Calculated properties

1. trigonal ordered ZnS0.5Se0.5 in #156: DFT-LDA (remark: without LO-TO splitting) top optical phonon 317 cm⁻¹
2. monoclinic HfZrNb2O8 in #10: PW91 (remark: doubtful) density of states within about 0.4 eV of the Fermi level 0.636 states/eV per atom
3. trigonal ordered Sn0.5Ge0.5Se2 in #164, -1% biaxial strain in the (0001) plane: PBE+D3(BJ) volume 23.7 Å³ per atom
4. trigonal CoNiTe2 in #164, -2% uniaxial strain along [0001]: DFT (PBE) (remark: doubtful) shortest distance from Co to its first shell of neighbours 2.591 Å, longest distance from Co to its first shell of neighbours 2.619 Å